Q: What does hybrid DFT (HSE06) give for rhombohedral Ta₂ScCaO₃N₃ (R3, no. 146) (remark: without LO-TO splitting)?
A: The maximum zone-center phonon frequency (no LO-TO splitting) is 956 cm^-1.

Q: What does r2SCANh give for orthorhombic Hf₂GaCsO₆ (Immm, no. 71) (remark: without LO-TO splitting)?
A: The maximum zone-center phonon frequency (no LO-TO splitting) is 721 cm^-1.

Q: What does DFT (r2SCAN) give for Ruddlesden–Popper Ti₂Sr₃O₇ (remark: without LO-TO splitting)?
A: The maximum zone-center phonon frequency (no LO-TO splitting) is 689 cm^-1.

Q: What does r2SCANh give for orthorhombic Ta₄Ti₇O₂₄ (Pmmm, no. 47) (remark: without LO-TO splitting)?
A: The maximum zone-center phonon frequency (no LO-TO splitting) is 954 cm^-1.

Task: estimate the PBE0 result for cubic TiSr₂GeO₆ (Fm3̄m, no. 225) (remark: without LO-TO splitting).
Answer: maximum zone-center phonon frequency (no LO-TO splitting) 845 cm^-1

Task: estimate the hybrid DFT (HSE06) result for CaScTaNbO3N3 (R3) (remark: without LO-TO splitting).
Answer: maximum zone-center phonon frequency (no LO-TO splitting) 942 cm^-1

Q: What does r2SCANh give for anti-K2NiF4-type Sr₄Sb₂O (remark: without LO-TO splitting)?
A: The maximum zone-center phonon frequency (no LO-TO splitting) is 301 cm^-1.

Task: estimate the DFT (r2SCAN) result for tetragonal tantalum oxytribromide (P4₂/mnm, no. 136) (remark: without LO-TO splitting).
Answer: maximum zone-center phonon frequency (no LO-TO splitting) 426 cm^-1

Q: What does r2SCANh give for monoclinic TiNaOF₃ (P2₁/c, no. 14) (remark: without LO-TO splitting)?
A: The maximum zone-center phonon frequency (no LO-TO splitting) is 940 cm^-1.

Q: What does r2SCANh give for tetragonal IrSnIn₅Si₂O₈S (I4, no. 79) (remark: without LO-TO splitting)?
A: The maximum zone-center phonon frequency (no LO-TO splitting) is 893 cm^-1.

Q: What does DFT (r2SCAN) give for triclinic BiNa₃Sb₂Se₆ (P1̄, no. 2) (remark: without LO-TO splitting)?
A: The maximum zone-center phonon frequency (no LO-TO splitting) is 203 cm^-1.

Task: estimate the DFT (r2SCAN) result for ScTaO4 (I41/a) (remark: without LO-TO splitting).
Answer: maximum zone-center phonon frequency (no LO-TO splitting) 807 cm^-1